First-principles data

[HSE06] zinc-blende GaSb (F-43m), Re on Ga's site: Re–Sb nearest-neighbour bond length for charge 0 = 2.57 Å, displacement of Re from the lattice site in charge state 0 = 0.04 Å, Re–Sb nearest-neighbour bond length for charge -1 = 2.55 Å, displacement of Re from the lattice site in charge state -1 = 0.12 Å